Formula, Symmetry, Case, Functional, Remark, Result
"dissociative electron ionisation of isolated Rh(SiH3)(CO) (products: Rh(SiH3), CO⁺, 2 e⁻)", -, -, B2GP-PLYP-D3(BJ)//ωB97X-D3(BJ), not checked against measurements, thermochemical onset at 0 K 16.60 eV
cubic BAs, #216, "(111) intrinsic stacking fault, repeated every 47 Å", r²SCAN, not checked against measurements; a shift away from the gap comes only from the repetition, computed decrease in band gap 0.016 eV; VBM shift relative to the perfect crystal 0.045 eV; ΔE_c relative to the perfect crystal (positive = higher in energy) 0.029 eV
InGaZnO4 in the amorphous state, -, nearest metal to an H on metal at an O vacancy holding one H (charge -1; with two electrons trapped on metals), HSE06 on r2SCAN geometries, such values missed their lab check; a learned potential made the glass; most sites may ionize in a larger cell; some sites include a lasting rearrangement of the glass; most sites are probably less stable than at charge +1, "magnitude of the ⁷¹Ga quadrupole coupling constant C_Q, averaged over 18 sites where the metal is Ga 21.8 MHz; minimum absolute ⁷¹Ga quadrupolar coupling constant C_Q among 18 sites where that atom is Ga 8.1 MHz; highest gallium-71 quadrupolar coupling magnitude C_Q across 18 sites where the atom is gallium 35.5 MHz; SD (1σ) of absolute ⁷¹Ga C_Q values (18 Ga sites) 7.4 MHz; size of the quadrupole coupling C_Q of ⁷¹Ga (mean over the 11 sites where it's bonded to 3 O and 1 H) 21.0 MHz; size of the quadrupole coupling C_Q of ⁷¹Ga (mean over the 6 sites where it's bonded to 4 O and 1 H) 23.7 MHz"
trigonal LaAl2Ge2, #164, r2SCAN structure, r2SCAN + Boltzmann transport with a constant relaxation time, this method missed its lab check on Hall coefficients for a constant mean free path; so anisotropic that a polycrystal's value can lie far from the mean, "295 K ordinary Hall coeff. (low field, B along a, − for electrons, + for holes) -2.33 ×10⁻¹⁰ m³/C; normal Hall coefficient at 295 K in a weak magnetic field parallel to c (negative for n-type conduction) -1.67 ×10⁻¹⁰ m³/C; directional mean of the ordinary Hall coefficient for ω_cτ ≪ 1 at 295 K (R_H < 0 for electrons) -2.11 ×10⁻¹⁰ m³/C"
α-cristobalite SiO2(101) with 4.9 single silanols per nm², -, "O atom (in Cl3H3HfO4Ta; bonded to H, Ta and Hf) of the adsorbed product of the step Ta-O-H* + HfCl4 → Ta-O-HfCl3* + HCl (earlier: TaCl5 binds at O-H and loses Cl as HCl, then H2O replaces the grafted group's Cl with OH, releasing HCl (four times)), coverage 0.61 per nm²", r2SCAN ΔSCF on r2SCAN+rVV10 geometries, not checked against measurements; the product may have lower forms, "O 1s XPS peak shift in binding energy, referenced to O with 2 bonded H neighbours in H2O vapour -1.65 eV; O 1s initial-state shift vs. O bound to 2 H in H2O(g) 1.09 eV; final-state relaxation contribution to the O 1s chemical shift from oxygen bonded to 2 hydrogen atoms in the free H2O molecule -2.74 eV"
"CoSi2(111) without adsorbates, its outer trilayer consisting of one Co plane between two Si planes", -, "C atom (bonded to 3 H and Al, and to Co of the surface) of intact adsorbed AlMe3, coverage 0.91 per nm²", RPBE ΔSCF on r2SCAN+rVV10 geometries, "its lab check passed, but had no case like this; at best metastable, as a reacted form is lower", "binding energy of the C 1s photoemission line (zero at the Fermi level, calibrated using one measured line) 283.82 eV"
beta-Si3N4, P63/m, "Bi on Si's site, net spin 1 μB at charge 0 and 0 μB at charge -1, in a metastable form at charge 0", r²SCAN, it has rearranged away from the named sites; one charge is never the lowest (negative U); this method missed its lab check, (0/-) acceptor level above the valence band 1.18 eV; (0/-) acceptor level below the conduction band 3.81 eV
the reaction B2* → 2 B* on Al/Rh-terminated RhAl(110), -, -, rev-vdW-DF2, "this method missed its lab check; the barrier may be too low, as DFT didn't follow the whole path", activation energy from the adsorbed reactant 0.79 eV
InP (F-43m) with Te on 3.12% of the P sites (6.1×10²⁰ cm⁻³), -, "periodic array of neutral dopants, at the undoped r2SCAN+rVV10 lattice, no spin-orbit coupling", r²SCAN, not checked against measurements; the sampled k-points may miss some valleys, "Fermi level position above the CBM (pristine host, same electron density, compensating jellium) 0.919 eV"
gaseous RhI3, -, name: rhodium triiodide, ωB97M-V//ωB97X-D3(BJ), a ground state's spin is unsure, I 5p component of the MO emptied upon vertical ionization 53 %; Rh 4d component of the MO emptied upon vertical ionization 46 %; RMS radius of the orbital vacated by vertical ionization 2.0 Å
the reaction 2 Ru(Me-amd)2(CO)2(g) + 4 SiHCl3(g) → Ru2Si3(s) + SiCl4(g) + 4 CH3NCCH2(g) + 4 HCN(g) + 4 CO(g) + 4 H2(g) + 8 HCl(g), -, "Me-amd: N,N'-dimethylacetamidinate", rev-vdW-DF2, "this method missed its lab check, putting depositions too far uphill", "electronic contribution to the reaction energy 20.90 eV; ΔG_rxn (200 °C, each gas at 1 bar) 5.77 eV; ΔG_rxn (300 °C, each gas at 1 bar) 3.09 eV; ΔG_rxn (400 °C, each gas at 1 bar) 0.40 eV"
"(2×2)-O/Ru(0001) (0.25 ML, hcp hollow)", -, "C atom (bonded to 3 H and In; one of 3 alike) of intact adsorbed InMe3, coverage 0.99 per nm²", PBEsol ΔSCF on r2SCAN+rVV10 geometries, "not checked against measurements; at best metastable, as a reacted form is lower", ΔBE(C 1s) vs. C bonded to 3 H and In in InMe3(g) (adsorbate-free surface work function added) -1.55 eV
CuAu-I ordered InGaAs2, -, "migration of the Cl interstitial, an ordered alloy, path: the lowest for long-range travel within one plane, charge +1", r²SCAN, a rival form or path lies close; not checked against measurements, "lowest eigenvalue of the saddle-point elastic dipole tensor relative to the orientation-averaged ground state (positive for lattice expansion) -4.7 eV; ΔP_2 (ΔP_1 ≤ ΔP_2 ≤ ΔP_3), principal values of the saddle-point elastic dipole minus the orientation-averaged ground-state dipole, positive = expansive -1.4 eV; maximum eigenvalue of the elastic dipole difference P_saddle − ⟨P_gs⟩, with ⟨ ⟩ the average over orientations (positive = expansive) 8.9 eV"
zinc-blende GaP, F-43m, "Sn on P's site, charge -1", PBEsol, -, shortest Sn–Ga distance around Sn (×4) 2.50 Å; Sn–Ga bond-stretching force constant (4 nearest Ga neighbours) 8.7 eV/Å²
the gas-phase dissociative ionization e⁻ + Sc(SH)2 → Sc(SH) + SH⁺ + 2 e⁻, -, -, ωB97M-V//ωB97X-D3(BJ), not checked against measurements; a ground state's spin is unsure; spin-contaminated, thermochemical onset at 0 K 14.12 eV
"P-doped 4H-SiC (P6₃mc, 1.56% of Si sites substituted, 7.6×10²⁰ cm⁻³)", -, "periodic array of neutral dopants, site beside 4 C (quasi-cubic), at the undoped r2SCAN lattice, site symmetry 3m, no spin-orbit coupling", LAK on r2SCAN geometries, "not checked against measurements; another form is close in energy, and other methods may prefer it", Fermi energy measured from the bottom of the conduction band 0.264 eV
amorphous In-Ga-Zn oxide (In:Ga:Zn = 2:2:1), -, "O atom (bonded to 3 In and 1 Ga; 3.96 Å from the defect) at interstitial H (charge +1; as a hydroxyl; nearest metals In at 2.3 Å, In at 2.6 Å, In at 2.7 Å, In at 2.7 Å and Ga at 3.0 Å)", r²SCAN, such values missed their lab check; a learned potential made the glass; includes a lasting rearrangement of the glass, oxygen-17 quadrupolar coupling C_Q 2.40 MHz; asymmetry parameter η of the electric field gradient tensor 0.53
PtAl2, Fm-3m, "fluorite-type structure, in tension along [100], other stresses relaxed", r²SCAN, -, "minimum phonon frequency over q-points commensurate with a small supercell at a tensile strain of 7.5% (excluding acoustic modes at Γ, imaginary given as negative) 1.49 THz"
pristine TiN(100), -, "F atom (in C5H2F5O2; bonded to C, and to Ti of the surface) of reacted hexafluoroacetylacetone (enol) (split into C5H2F5O2 (on Ti) and F (on Ti)), coverage 0.86 per nm²", RPBE ΔSCF on r2SCAN+rVV10 geometries, "its lab check passed, but had no case like this; other products may be lower", "binding energy of the F 1s photoemission line (zero at the Fermi level, calibrated using one measured line) 687.81 eV"
bare Ir(111), -, "W atom (in C4O4W; bonded to 4 C, and to 3 Ir of the surface) of the adsorbed product of the step W(CO)5* → W(CO)4* + CO* (earlier: W(CO)6 dissociates at its bond to CO), coverage 0.98 per nm²", r2SCAN+rVV10, the product may have lower forms, d_min(W–C) 1.99 Å; maximum W–C bond length 2.05 Å; shortest W–Ir bond length to the surface 2.64 Å; length of the longest bond from tungsten to surface iridium 3.01 Å; height above the topmost non-hydrogen atom of the adsorbate-free surface 2.3 Å
bulk SiGe (F-43m) in which 3.12% of the germanium sites are occupied by nitrogen (impurity density 7.3×10²⁰ cm⁻³), -, "ordered alloy, periodic array of neutral dopants, at the undoped r2SCAN lattice, site symmetry 3m, no spin-orbit coupling", TASK on r2SCAN geometries, not checked against measurements, "computed average minority-spin in-gap impurity band energy relative to the VBM 1.04 eV; computed low-energy edge of the spin-minority impurity band (IB) in the forbidden gap, measured from the VB top 0.62 eV; computed top of the spin-down (minority) in-gap impurity band, referenced to the valence band top 1.21 eV; occupied fraction of the minority-spin impurity band in the gap 0.0 %; N-projected weight of the in-gap impurity band (minority spin) 10 %; contribution of the atoms neighboring N to the minority-spin in-gap impurity band 31 %"
gas-phase ion-pair formation e⁻ + SnPhCl3 → SnCl3⁻ + Ph⁺ + e⁻, -, -, ωB97M-V//ωB97X-D3(BJ), not checked against measurements, thermochemical onset at 0 K 7.28 eV
amorphous InZnO_x (In/Zn = 1/2), -, "Zn atom (bonded to 4 O; 3.98 Å from the defect) at an O vacancy (charge 0; the missing O was bonded to 1 In and 3 Zn; nearest metals In at 1.9 Å, Zn at 2.0 Å, Zn at 2.5 Å, Zn at 2.6 Å and Zn at 3.3 Å)", r²SCAN, such values missed their lab check; a learned potential made the glass; the structure isn't a minimum in HSE06; includes a lasting rearrangement of the glass, zinc-67 quadrupolar coupling C_Q 22.5 MHz; asymmetry parameter η of the electric field gradient tensor 0.64
Si_Al at the Σ5 (210)[001] STGB of CsCl-type RuAl, -, "substituting for Al 0.2 Å from the boundary plane, one solute atom per 1.19 nm²", r²SCAN, not checked against measurements, ΔE_seg from a substitutional site in bulk RuAl (negative = attractive) -0.09 eV
gas-phase adduct of Ga(C2H5)3 with N2H4 preceding protonolysis to Ga(NH2NH)(C2H5)2 and C2H6, -, singlet, PW6B95-D3(BJ)//ωB97X-D3(BJ), not checked against measurements, 298 K enthalpy referenced to the isolated reactants -74.1 kJ mol⁻¹
AlCl3 on bare θ-phase TaN(0001) terminating in Ta, -, "coverage 1.12 per nm², intact", r2SCAN+rVV10, "the surface is metastable, as it has a lower form; at best metastable, as a reacted form is lower in r2SCAN+rVV10", Bader net charge on the adsorbed molecule or its fragments -0.84 e; Δφ upon adsorption -0.35 eV
gaseous SnF(OH)3, -, name: fluorotrihydroxotin, binary-encounter-Bethe (BEB) theory on Hartree-Fock orbitals with an ωB97M-V threshold, not checked against measurements, Maxwellian electron-impact ionization rate coefficient at T_e = 2 eV 4.4e-17 m³/s; Maxwellian electron-impact ionization rate coefficient at T_e = 3 eV 6e-16 m³/s; Maxwellian electron-impact ionization rate coefficient at T_e = 5 eV 5.9e-15 m³/s; Maxwellian electron-impact ionization rate coefficient at T_e = 10 eV 4.2e-14 m³/s
neutral Al atom interacting with a neutral Sn atom in vacuum, -, "lowest electronic state found, head-on collision, by centre-of-mass energy", scalar-relativistic Hartree-Fock, not checked against measurements, apsis of the collision at 1000 eV 0.537 Å
amorphous indium gallium zinc oxide with an atomic ratio of In:Ga:Zn = 2:1:2, -, "In atom (bonded to 5 O; 3.68 Å from the defect) at an O vacancy (charge 0; the missing O was bonded to 1 In, 1 Ga and 1 Zn; nearest metals Ga at 1.6 Å, Zn at 1.6 Å, In at 2.0 Å, In at 3.5 Å and Ga at 3.6 Å)", r²SCAN, not checked against measurements; a learned potential made the glass; with the core hole its sign may differ, "initial-state ΔBE(In 1s) vs. the In mean in the defect-free film 0.40 eV; In 1s BE shift (initial state only, same atom, defective minus pristine) -0.03 eV"
gas-phase reaction SiMe2Cl2 + HF → SiMeFCl2 + CH4, -, -, ωB97M-V//PBE0-D3(BJ), -, "heat of reaction at 298 K (ΔH, negative if exothermic) -133.9 kJ mol⁻¹; reaction Gibbs energy, Δ_rG, at T = 298 K and p = 1 bar -134 kJ mol⁻¹; reaction Gibbs energy, Δ_rG, at T = 500 K and p = 1 bar -134 kJ mol⁻¹; reaction Gibbs energy, Δ_rG, at T = 700 K and p = 1 bar -133 kJ mol⁻¹"
α-AlF3(01-12) with an added AlF3 monomer, -, "ligand transfer F* + SiCl4 → Cl* + SiFCl3, which hands Cl to the added Al atom (originally bonded to 5 F; already with 1 Cl in place of as many F), 1.92 nm² cell", ωB97M-V//r2SCAN+rVV10, not checked against measurements, "adsorption energy of the unreacted molecule (negative = exothermic) -0.62 eV; energy change of reaction, separated reactants to products after desorption 0.00 eV; energy of reaction from the isolated reactants to the adsorbed products, without desorption -1.04 eV; desorption energy of the product molecule 1.04 eV"
"a-C:H (36 at.% H, C96H54)", -, "reaction C=C + H2O → C(OH)-CH of one molecule with one C=C bond, at one 1.35 Å bond picked for a low transition state, with the attacked C bonded to 3 C, and the double bond's other C to 3 C at angles of 109° and 115° to the bond", rev-vdW-DF2 on r2SCAN+rVV10 geometries, "barely checked against measurements; the glass is a bond-switching model; probably about 0.2 eV too low, to judge by coupled cluster on molecules", transition-state energy relative to the gas-phase molecule and pristine glass 1.63 eV; activation energy E_a from the lowest-energy pre-reaction state at the bond 1.74 eV